First-principles data

| Compound | Symmetry | System | expt. | Theory | Remark | Result |
|---|---|---|---|---|---|---|
| ZnS | P63mc | at 2.5 GPa | ZnS (phase not stated) at ambient pressure: static permittivity = 8.7 (polycrystal, static (0 Hz)) | r²SCAN | - | static relative permittivity 8.2 |
| Ti6SiSn2 | P-62m | - | - | PBEsol | - | bulk modulus B 124 GPa |
| ScAgGaSn | Pmmm | - | - | PET-OMat-S (machine-learned potential) | - | E_f -0.40 eV per atom |
| Be2Hg2ZnS5 | I-4m2 | - | - | MACE-MPA-0 (machine-learned potential) | without LO-TO splitting | highest Γ-point phonon frequency 515 cm-1 |
| WMo2Pt | P4_2/mmc | - | - | r²SCAN | - | E_f -0.07 eV per atom |
| Mg2Sn2Se3Te | Cm | -2% biaxial strain in the (100) plane | - | CAM-B3LYP | - | calculated smallest valence-to-conduction band gap at the same k-point 3.067 eV |
| NaYRuH6 | F-43m | - | - | DD-RSH-CAM+SOC | - | calculated electronic band gap 4.94 eV |
| Hg2Zn4SeTe5 | P3m1 | - | - | B3PW91 | - | calculated smallest valence-to-conduction band gap at the same k-point 0.986 eV |
| Zn5OSe4 | I-4m2 | - | - | optB86b-vdW | doubtful: it includes the strain energy of another functional's geometry | E_f -0.78 eV per atom |
| PbZn3TeSSe2 | Cm | - | - | OFR2 | doubtful: the cell and its end members may not have kept one structure | alloy formation enthalpy from the Cmm2 parent compounds PbZn3S2Se2 and PbZn3Te2Se2 -9.455 meV/atom |
| NaNO3 | R-3c | on the lattice of AgNO3 | - | AM05 | - | calculated smallest valence-to-conduction band gap at the same k-point 3.333 eV |
| PdNi2Al | P4/mmm | at 2.5 GPa | - | v2-sregTM | - | mean density of states in a window of roughly ±0.2 eV centred on EF 0.667 states/eV per atom; mean Fermi speed 3.054 10⁵ m/s; spin polarisation near the Fermi level -62.07 %; maximum local spin moment 0.381 Bohr magnetons |
| PtTeCl2 | P2_1/m | - | - | GW (G₀W₀@PBE) | - | calculated electronic band gap 2.26 eV |
| HfTi3CN | Amm2 | - | - | PBEsol | - | bulk modulus B 204 GPa |
| Ba3MoO6 | C2/m | - | - | PBEsol | - | minimum optical phonon frequency ω_min at the Γ point (imaginary modes negative) 57.15 cm-1; mean clamped-ion dielectric constant 4.949; static refractive index n(0) averaged over directions 2.225 |
| L12 CrNi3 | - | - | - | AM05+SOC | - | total magnetic moment per atom 0.54 μB/atom |